compound; space group; method; magnetization M [Bohr magnetons per atom]
ZrAlSb; Pnma, orthorhombic; PBEsol; 0.0
Au₃TeI; P2₁/m, monoclinic; r²SCAN+rVV10; 0.0
Tl3SCl; Pnma; r²SCAN+rVV10; 0.0
ordered Cd₀.₅Zn₀.₅CO₃; P-3, trigonal; r2SCAN; 0.0
NaAcPo₂; P-3m1, trigonal; HSE06; 0.0
BiSbTeSe2; P21/m; r²SCAN+rVV10; 0.0
Ba₂CaAu₂; Immm, orthorhombic; PBE; 0.0
Li₂PtH₂; I4/mmm, tetragonal; vdW-DF-cx; 0.0
ScPdGa; Pnma, orthorhombic; r2SCAN; 0.0
GaAlCl4; Pnma; r²SCAN+D4; 0.0
TiNb₂O₇; Cm, monoclinic; r2SCAN; 0.0
YCuTe2; P3m1; HSE06+D3; 0.0